Mn-Co-Pd compound MnCo₅Pd₂ (I4/mmm) by HSE06 -> lowest optical phonon at the zone centre (negative if imaginary) 109.5 cm⁻¹
TiNH (F-43m), +4.5% shear strain between [001] and [110] by r2SCAN -> lowest optical phonon at the zone centre (negative if imaginary) 189.1 cm⁻¹
copper mercury aluminum telluride (CuHg₂AlTe₄) (Cm) by MACE-MPA-0 (machine-learned potential) -> lowest optical phonon at the zone centre (negative if imaginary) 21.74 cm⁻¹
cadmium zinc telluride (CdZn₂Te₃) (Cc), ε_biax = -1.5% in the (001) plane by PBEsol -> lowest optical phonon at the zone centre (negative if imaginary) 34.41 cm⁻¹
scrutinyite (PbO₂), -0.5% strain applied along the [100] axis by PBEsol -> lowest optical phonon at the zone centre (negative if imaginary) 78.02 cm⁻¹
Hg3Be3Se4Te2 (P3m1) by r2SCAN -> lowest optical phonon at the zone centre (negative if imaginary) 18.72 cm⁻¹
silver mercury gallium sulfide (AgHg₂GaS₄) (I4̄2m), ε_biax = -1% in the (001) plane by r2SCAN -> lowest optical phonon at the zone centre (negative if imaginary) 22.90 cm⁻¹
Cd₅HgSe₄Te₂ (P3m1), under uniaxial strain of +4.5% in the [112̄0] direction, other dimensions fixed by MACE-MPA-0+D3(BJ) (machine-learned potential) -> lowest optical phonon at the zone centre (negative if imaginary) 17.65 cm⁻¹